Calculated properties

r²SCAN+rVV10 predicts that tetragonal (P4mm) PbTiO$_3$(001) sandwiched between SrO-terminated SrRuO$_3$(001) electrodes under short-circuit conditions (17 cation planes thick, ending in TiO2, cubic perovskite SrRuO3 strained to fit the film, abrupt single-domain model, with Zr in place of all the outermost cations at its top interface, polarized toward the top interface, planes counted from the interface that the polarization points away from) (remark: not checked against measurements) has an average cation charge from Bader analysis in cation layer 13 of 2.31 e, an average cation charge from Bader analysis in cation layer 14 of 1.44 e, an average cation charge from Bader analysis in cation layer 15 of 2.31 e, an average cation charge from Bader analysis in cation layer 16 of 1.45 e and an average cation charge from Bader analysis in cation layer 17 of 2.59 e.
r²SCAN+rVV10 gives FE BaTiO$_3$ (tetragonal, P4mm, (001) orientation) contacted on both sides by TiC(001) electrodes shorted together (17 cation planes thick, ending in TiO2, rock-salt TiC strained to fit the film, abrupt single-domain model, planes counted from the interface that the polarization points away from) (remark: not checked against measurements; the electrode is strained by up to 8.2%) an average cation charge from Bader analysis in cation layer 13 of 2.30 e, an average cation charge from Bader analysis in cation layer 14 of 1.56 e, an average cation charge from Bader analysis in cation layer 15 of 2.30 e, an average cation charge from Bader analysis in cation layer 16 of 1.56 e and an average cation charge from Bader analysis in cation layer 17 of 2.15 e.
r²SCAN+rVV10 predicts that an MFM capacitor at 0 V (ferroelectric: tetragonal P4mm PbTiO$_3$ (001), both electrodes: Pt (001)) (17 cation planes thick, ending in TiO2, at -3% biaxial strain, fcc Pt strained to fit the film, abrupt single-domain model, planes counted from the interface that the polarization points away from) (remark: not checked against measurements) has an average cation charge from Bader analysis in cation layer 13 of 2.26 e, an average cation charge from Bader analysis in cation layer 14 of 1.42 e, an average cation charge from Bader analysis in cation layer 15 of 2.26 e, an average cation charge from Bader analysis in cation layer 16 of 1.44 e and an average cation charge from Bader analysis in cation layer 17 of 2.12 e.
r²SCAN+rVV10 gives an MFM capacitor at 0 V (ferroelectric: tetragonal P4mm KNbO$_3$ (001), both electrodes: Pd (001)) (17 cation planes thick, ending in KO, fcc Pd strained to fit the film, abrupt single-domain model, planes counted from the interface that the polarization points away from) (remark: not checked against measurements) an average cation charge from Bader analysis in cation layer 13 of 0.83 e, an average cation charge from Bader analysis in cation layer 14 of 2.86 e, an average cation charge from Bader analysis in cation layer 15 of 0.83 e, an average cation charge from Bader analysis in cation layer 16 of 2.83 e and an average cation charge from Bader analysis in cation layer 17 of 0.80 e.